Mn2Ru(CN)6 (P-31m) by r²SCAN => rms atomic displacement of manganese per Cartesian direction at 0 K 0.048 angstrom, rms atomic displacement of ruthenium per Cartesian direction at 0 K 0.035 angstrom, rms atomic displacement of carbon per Cartesian direction at 0 K 0.061 angstrom, rms atomic displacement of nitrogen per Cartesian direction at 0 K 0.069 angstrom
IrNd2K2O7 (R-3c, rhombohedral) by r²SCAN => rms atomic displacement of potassium per Cartesian direction at 0 K 0.058 angstrom, rms atomic displacement of neodymium per Cartesian direction at 0 K 0.033 angstrom, rms atomic displacement of iridium per Cartesian direction at 0 K 0.028 angstrom, rms atomic displacement of oxygen per Cartesian direction at 0 K 0.061 angstrom
ferrous sulfate (Pnma, orthorhombic) by r²SCAN+U => rms atomic displacement of iron per Cartesian direction at 0 K 0.046 angstrom, rms atomic displacement of sulfur per Cartesian direction at 0 K 0.040 angstrom, rms atomic displacement of oxygen per Cartesian direction at 0 K 0.060 angstrom
CoMnCr4S8 (F-43m) by r²SCAN => rms atomic displacement of cobalt per Cartesian direction at 0 K 0.043 angstrom, rms atomic displacement of manganese per Cartesian direction at 0 K 0.045 angstrom, rms atomic displacement of chromium per Cartesian direction at 0 K 0.041 angstrom, rms atomic displacement of sulfur per Cartesian direction at 0 K 0.048 angstrom
Ru2Lu2O7 (Fd-3m, cubic) by r²SCAN => rms atomic displacement of lutetium per Cartesian direction at 0 K 0.032 angstrom, rms atomic displacement of ruthenium per Cartesian direction at 0 K 0.029 angstrom, rms atomic displacement of oxygen per Cartesian direction at 0 K 0.053 angstrom
sodium octafluoroprotactinate(V) (I4/mmm, tetragonal) by r²SCAN => rms atomic displacement of sodium per Cartesian direction at 0 K 0.067 angstrom, rms atomic displacement of protactinium per Cartesian direction at 0 K 0.030 angstrom, rms atomic displacement of fluorine per Cartesian direction at 0 K 0.066 angstrom
lanthanum(III) selenide (P2_1/m, monoclinic) by r²SCAN+rVV10 => rms atomic displacement of lanthanum per Cartesian direction at 0 K 0.037 angstrom, rms atomic displacement of selenium per Cartesian direction at 0 K 0.044 angstrom
Hf3YN4 (P6_3/mmc, hexagonal) by r²SCAN => rms atomic displacement of yttrium per Cartesian direction at 0 K 0.032 angstrom, rms atomic displacement of hafnium per Cartesian direction at 0 K 0.027 angstrom, rms atomic displacement of nitrogen per Cartesian direction at 0 K 0.051 angstrom
CuAl2-type NiTa2 by r²SCAN => rms atomic displacement of tantalum per Cartesian direction at 0 K 0.029 angstrom, rms atomic displacement of nickel per Cartesian direction at 0 K 0.036 angstrom
Ca5MnO6 (C2/m) by r²SCAN+U => rms atomic displacement of calcium per Cartesian direction at 0 K 0.044 angstrom, rms atomic displacement of manganese per Cartesian direction at 0 K 0.048 angstrom, rms atomic displacement of oxygen per Cartesian direction at 0 K 0.058 angstrom
tetratin triphosphide (R-3m, rhombohedral) by r²SCAN => rms atomic displacement of tin per Cartesian direction at 0 K 0.041 angstrom, rms atomic displacement of phosphorus per Cartesian direction at 0 K 0.053 angstrom
Cu(HSeO3)2·2H2O (P2_1/c, monoclinic) by r²SCAN+rVV10 => rms atomic displacement of copper per Cartesian direction at 0 K 0.046 angstrom, rms atomic displacement of hydrogen per Cartesian direction at 0 K 0.139 angstrom, rms atomic displacement of selenium per Cartesian direction at 0 K 0.041 angstrom, rms atomic displacement of oxygen per Cartesian direction at 0 K 0.068 angstrom
tantalum tetrachloride (C2/m, monoclinic) by r²SCAN+rVV10 => rms atomic displacement of tantalum per Cartesian direction at 0 K 0.035 angstrom, rms atomic displacement of chlorine per Cartesian direction at 0 K 0.058 angstrom
ordered Na0.5Li0.5NbO2 (P-3m1, trigonal) by r²SCAN => rms atomic displacement of sodium per Cartesian direction at 0 K 0.056 angstrom, rms atomic displacement of lithium per Cartesian direction at 0 K 0.089 angstrom, rms atomic displacement of niobium per Cartesian direction at 0 K 0.028 angstrom, rms atomic displacement of oxygen per Cartesian direction at 0 K 0.050 angstrom
Mg7Cu2O9 (P-1, triclinic) by r²SCAN => rms atomic displacement of copper per Cartesian direction at 0 K 0.039 angstrom, rms atomic displacement of magnesium per Cartesian direction at 0 K 0.048 angstrom, rms atomic displacement of oxygen per Cartesian direction at 0 K 0.052 angstrom
Zn2Fe3VO8 (C2/m) by r²SCAN+U => rms atomic displacement of zinc per Cartesian direction at 0 K 0.041 angstrom, rms atomic displacement of iron per Cartesian direction at 0 K 0.040 angstrom, rms atomic displacement of vanadium per Cartesian direction at 0 K 0.038 angstrom, rms atomic displacement of oxygen per Cartesian direction at 0 K 0.052 angstrom